InHS (space group P-1, triclinic), neutral interstitial Li, 24-atom simulation cell, with respect to the elemental phases by r2SCAN+D3(BJ) (remark: doubtful: it includes the strain energy of another functional's geometry) => defect formation energy -0.66 eV
Ta3Mn7FeAl (space group P3m1), neutral Ta vacancy (next to 3 Al, 3 Fe, 9 Mn and 1 Ta), 36-atom cell, from the pure elements by MACE-MPA-0 (machine-learned potential) => defect formation energy 3.21 eV
Zn2SnGeN4 (space group Pmn21, orthorhombic) by DFT (r2SCAN) => median energy of optical transitions 6.979 eV
δ-Al3Ni2, Bi incorporated on the Ni sublattice, on 1 of 12 sublattice sites by mBEEF (remark: doubtful: it includes the strain energy of another functional's geometry) => substitution energy E_sub 4.53 eV
MgTi4InC2 (space group P-6m2, hexagonal), Pb incorporated on the Mg sublattice, on 1 of 4 sublattice sites by LAK (remark: doubtful: it includes the strain energy of another functional's geometry) => substitution energy E_sub -0.91 eV
Ni9Zn2Sb (space group P4/mmm, tetragonal) by DFT (PBEsol) => electronic density of states near the Fermi level (within about 0.4 eV) 1.060 states/eV per atom, spin polarization P close to the Fermi level -29.62 %, largest single-site spin moment (m_max) 0.429 μ_B
HfNb3CN2 (space group Imm2, orthorhombic), (100) surface, film 11.0 angstroms in thickness by N12 (remark: doubtful: it includes the strain energy of another functional's geometry) => surface formation energy 1.97 J/m²
Ta3HfO8 (space group Pmmm, orthorhombic) by SevenNet-0 (machine-learned potential) => bulk elastic modulus 213 GPa
YRh2B2C (space group I4/mmm), (100) surface, 7.5 Å film by r2SCAN+SOC => electronic density of states near the Fermi level (within about 0.2 eV) 0.299 states/eV per atom
Pb4CdSe2STe2 (space group Cm, monoclinic) by hybrid DFT (HSE06) => mixing enthalpy with respect to R-3m Pb4CdSe3Te2 and R-3m Pb4CdS3Te2 1.013 meV per atom
BaCaPb (space group P4/nmm, tetragonal), (101) surface, film 13.3 angstroms in thickness by DFT (PBEsol) => ionization energy 3.75 eV
CuAgGeS3 (space group P1) by PET-OMAD-S (machine-learned potential) => V/N 19.6 Å³ per atom
Hg3S2Se (space group Cc, monoclinic) by SevenNet-l3i5 (machine-learned potential) => bulk elastic modulus 47 GPa
GeSi5 (space group Pmn21, orthorhombic) by DFT (r2SCAN) => unit-cell parameter a 3.873 angstrom, lattice constant b 11.63 angstrom, lattice constant c 5.472 angstrom
Mg6SSe5 (space group C2/m, monoclinic) by DFT (PBEsol) => V/N 19.8 Å³ per atom
GdZnSn2 (space group P4/nmm, tetragonal), (101) surface, film 11.9 angstroms in thickness by DFT (PBEsol) => surface formation energy 1.00 J/m²
Cd4Hg3Se3Te4 (space group Cm), neutral Te vacancy (site 3 of 4), 42-atom cell, from the pure elements by r2SCAN+SOC (remark: doubtful: it includes the strain energy of another functional's geometry) => defect formation energy 1.54 eV
BaPtBi3 (space group Pmn21, orthorhombic), (010) surface, film 19.6 angstroms in thickness by DFT (r2SCAN) => electronic density of states near the Fermi level (within about 0.2 eV) 0.426 states/eV per atom
Y4Cu4O4Se3S (space group I4mm, tetragonal) by MACE-MPA-0+D3(BJ) (machine-learned potential) => E_form -2.07 eV/atom
VMo8 (space group I4/mmm, tetragonal) by DFT (PBEsol) => bulk elastic modulus 272 GPa
BaCo2S3 (space group Cmcm), N substituting for S (4-fold site), 1 in 12 by MACE-MPA-0 (machine-learned potential) => substitution energy E_sub 1.01 eV
CaHI (calcium hydride iodide), Sr incorporated on the Ca sublattice in a sheet, x_Sr = 12.5% by MGGAC => electron affinity (EA) 2.37 eV
In3GaAl4SbAs7 (space group Pm, monoclinic) by DFT (r2SCAN) => harmonic average of the effective mass of holes over crystal directions 0.164 m_e, mixing enthalpy with respect to Pm In3GaAl4Sb8 and Pm In3GaAl4As8 24.77 meV per atom
La3HfBi5 (space group P63/mcm, hexagonal), Pb incorporated on the Bi sublattice (7-fold site), x_Pb = 10% by TPSS => electronic density of states near the Fermi level (within about 0.4 eV) 0.404 states/eV per atom